DFT results

- Si, pair made of B on a lattice site and Co at an interstitial site (B_Si–Co_i), charge 0, spin 1, about C3v symmetry, nucleus: Si with 4 Si at 2.35 to 2.37 Å, 4.63 Å from the atom with the most spin, mean of 3 alike: DD-PBE0 on HSE06 geometries N↑ − N↓ in the atom's Voronoi cell 0.012 electrons
- 4H-SiC (space group P63mc, no. 186), Fe substituting for Si (Fe_Si), 4H polytype, charge -1, spin 5/2, on the hexagonal site of Si, about C3v symmetry, nucleus: Fe with 4 C at 2.00 to 2.01 Å, part of the defect and with the most spin: r²SCAN on HSE06 geometries N↑ − N↓ in the atom's Voronoi cell 3.774 electrons
- monoclinic HfO2, pair made of In substituting for Hf and an O-site vacancy (In_Hf–V_O), charge 0, spin 1/2, on the O site with 3 Hf at a mean 2.08 Å, about C1 symmetry, nucleus: Hf with 6 O at 1.99 to 2.22 Å, 3.26 Å from the atom with the most spin: r²SCAN on HSE06 geometries (remark: this charge is never the stable one) N↑ − N↓ in the atom's Voronoi cell 0.102 electrons